Calculated properties

At the Boltzmann equation in the hybrid HSE06 level, delafossite CuScO2 in #166 (temperature: 300) shows an average lattice thermal conductivity at 300 K from the Boltzmann transport equation (HSE06) of 32.38 W/m·K, a lowest directional lattice thermal conductivity at 300 K from the Boltzmann transport equation with HSE06 of 24.99 W/m·K, a max-to-min anisotropy ratio of the phonon thermal conductivity at 300 K from HSE06 BTE calculations of 1.89, an average phonon linewidth-to-frequency ratio at 300 K from the Boltzmann transport equation with HSE06 of 1.20 % and a HSE06 BTE fraction of phonon thermal conductivity arising from intermode tunneling at 300 K of 0.00 %. At the Boltzmann equation in the hybrid HSE06 level, Zn5Ga12O2N14 in #44 (temperature: 300) shows an average lattice thermal conductivity at 300 K from the Boltzmann transport equation (HSE06) of 38.47 W/m·K, a lowest directional lattice thermal conductivity at 300 K from the Boltzmann transport equation with HSE06 of 9.82 W/m·K, a max-to-min anisotropy ratio of the phonon thermal conductivity at 300 K from HSE06 BTE calculations of 5.51, an average phonon linewidth-to-frequency ratio at 300 K from the Boltzmann transport equation with HSE06 of 0.40 % and a HSE06 BTE fraction of phonon thermal conductivity arising from intermode tunneling at 300 K of 0.76 %.